When In5Al2Sb3As4 (R3m) is calculated with OFR2 (remark: doubtful: it includes the strain energy of another functional's geometry), the formation energy per atom is -0.25 eV/atom.

We ran rMS-RPBEl on tetragonal Au₂AgIn₂Sn (P-4m2) (-1.5% biaxial strain in the (001) plane) and found that its calculated energy band gap is 0.00 eV.

When SrAgSCl (P4/nmm) is calculated with MS2 (remark: doubtful: it includes the strain energy of another functional's geometry), the formation energy per atom is -1.46 eV/atom.

When rhombohedral Mg₂Hg₅S₇ (R3m) is calculated with PBEsol, the atomic volume is 24.5 Å3/atom.

When monoclinic InSbSTe₂ (C2/m) is calculated with rVV10 (remark: doubtful: the gap is so narrow that the bands may be inverted), the effective mass of electrons is 0.26 m0.

When tetragonal AgPd (I4₁/amd) is calculated with MACE-MPA-0 (machine-learned potential), the atomic volume is 16.6 Å3/atom.

When Fr2AgBiBr2Cl4 (I4/mmm) is calculated with PBEsol, the ε(0) is 13.4.

We ran r²SCAN on hexagonal niobium monosulfide (P-6m2) and found that its lowest zone-centre optic mode frequency (negative when imaginary) is 351.0 cm⁻¹.